TiCu, slab model of the (001) surface, thickness ~12 Å, Ni replacing the outermost Ti atoms / PBE (remark: doubtful) / electronic density of states near the Fermi level (within about 0.2 eV): 0.785 states/eV per atom
Ni<sub>2</sub>GeNb (space group Pmmn), (100) facet, film 6.0 angstroms in thickness / PBE / electronic density of states near the Fermi level (within about 0.2 eV): 0.956 states/eV per atom
MoIr<sub>3</sub> (space group Pm-3m) / LDA (VWN) / electronic density of states near the Fermi level (within about 0.2 eV): 0.784 states/eV per atom / average electron speed at the Fermi level: 4.688 10⁵ m/s
SnMoS4 (space group Cm), sheet, 2 layers / LDA / electronic density of states near the Fermi level (within about 0.2 eV): 0.329 states/eV per atom
NiAl (nickel monoaluminide) (space group R-3m), (10-10) facet, film 5.5 angstroms in thickness / r2SCAN / electronic density of states near the Fermi level (within about 0.2 eV): 0.693 states/eV per atom
ordered Mg<sub>0.8</sub>Cd<sub>0.2</sub>Ag (space group P4/mmm) / r²SCAN+rVV10 / electronic density of states near the Fermi level (within about 0.2 eV): 0.268 states/eV per atom
PtPb<sub>4</sub> (space group Ccce), (001) facet, film 6.7 angstroms in thickness / PBEsol / electronic density of states near the Fermi level (within about 0.2 eV): 0.593 states/eV per atom
CdZnNF (space group P3m1) / PBE / electronic density of states near the Fermi level (within about 0.2 eV): 0.198 states/eV per atom / average electron speed at the Fermi level: 2.859 10⁵ m/s
ZrNb<sub>3</sub>C<sub>4</sub> (space group R-3m), (11-20) facet, film 8.0 angstroms in thickness / PBE / electronic density of states near the Fermi level (within about 0.2 eV): 0.365 states/eV per atom
VNi<sub>2</sub>, slab model of the (001) surface, thickness ~8 Å, Ag replacing the outermost Ni atoms / r2SCAN / electronic density of states near the Fermi level (within about 0.2 eV): 0.804 states/eV per atom
ZrTi<sub>2</sub>N<sub>3</sub> (space group I4/mmm) / r2SCAN / electronic density of states near the Fermi level (within about 0.2 eV): 0.373 states/eV per atom
MgAl<sub>2</sub> (space group P-3m1) / PBE / electronic density of states near the Fermi level (within about 0.2 eV): 0.366 states/eV per atom / average electron speed at the Fermi level: 11.56 10⁵ m/s